Computed values

According to r2SCAN, the (0001) hexagonal Mg₆B₂N surface in P6̄m2 has a surface energy γ of 0.57 J m-2.
According to r2SCAN, the (101̄1) rhombohedral Al₆C₅ surface in R3̄c (remark: perhaps lowered by a distortion) has a surface energy γ of 0.48 J m-2.
At the r2SCAN level, the (112̄0) trigonal Mo₂AlSi₃ surface in P3₁12 shows a surface energy γ of 2.26 J m-2.
At the r2SCAN level, the (331) cubic Sr₂HgGe surface in Fm3̄m shows a surface energy γ of 0.63 J m-2.
According to r2SCAN, the (010) orthorhombic Cu₂SiTe₃ surface in Pnma has a surface energy γ of 0.17 J m-2.
According to r2SCAN, the (0001) rhombohedral Co₄PtGa₅ surface in R3̄m has a surface energy γ of 1.27 J m-2.
At the r2SCAN level, the (011̄3) trigonal MgCdInAsSe₂ surface in P3m1 shows a surface energy γ of 0.53 J m-2.
According to r2SCAN, the (100) monoclinic ordered Mg₀.₂₅Cd₀.₅Zn₀.₂₅Sb surface in P2₁ has a surface energy γ of 0.42 J m-2.